{"formula": "TaMoCo4Al2", "sg": "P4/mmm", "xc": "PBEsol+SOC", "net magnetization [μB/atom]": 0.55}
{"formula": "tetragonal europium hydride chloride (EuHCl)", "sg": "P4/nmm, #129", "case": "+1% strain applied along the [110] axis", "xc": "PBE0", "net magnetization [μB/atom]": 2.33}